Simulation summary

formula  system  theory  remark  result
hexagonal lanthana  Al-on-La substitution, charge +1, spin 1/2, about Cs symmetry, nucleus: O with 5 La at 2.67 to 2.80 Å and 4 O at 2.96 to 3.01 Å, with the most spin  PBEsol on HSE06 geometries  -  a_iso(¹⁷O) -21.4 MHz; anisotropic part b of the ¹⁷O hyperfine interaction (A∥ = a_iso + 2b) -81.7 MHz; ¹⁷O NQCC -9.50 MHz; atomic spin population (Voronoi partitioning) 0.582 electrons
gas-phase dissociative ionization e⁻ + ZrF(NMe2)2 → ZrF(NMe2) + NMe2⁺ + 2 e⁻  -  ωB97M-V//ωB97X-D3(BJ)  not checked against measurements; a ground state's spin is unsure; the ion is taken intact, though it has a lower isomer  reaction threshold energy from thermochemistry at 0 K 12.89 eV
SiH3CHCH2SiH3⁻ formation by electron attachment to gas-phase (CH2SiH3)2 with loss of a neutral hydrogen atom  parent molecule: 1,4-disilabutane  PBE0-D3(BJ)//ωB97X-D3(BJ)  not checked against measurements  reaction threshold energy from thermochemistry at 0 K 2.92 eV
the gas-phase reaction SiCl3(OPh) → SiCl3 + OPh  -  ωB97M(2)//PBE0-D3(BJ)  not checked against measurements  bond dissociation enthalpy, ΔH_298 418.0 kJ/mol